Formula, System, Method, Remark, Quadrupole coupling C_Q of ¹⁷O [MHz], Field-gradient asymmetry η
amorphous InGaZnO4 (cooled at 3 K/ps), "O atom (bonded to 2 In and 1 Ga; 2.75 Å from the defect) at an O vacancy holding one H (charge -1; as H on metal; the missing O was bonded to 2 Ga and 1 Zn; nearest metals Ga at 1.6 Å, Zn at 1.7 Å, Ga at 2.1 Å, Ga at 3.1 Å and Zn at 3.5 Å)", r²SCAN, "such values missed their lab check; a learned potential made the glass; it may ionize in a larger cell; metals trap two of the electrons, and in HSE06 such forms are almost never as stable as charge +1", 5.72, 0.46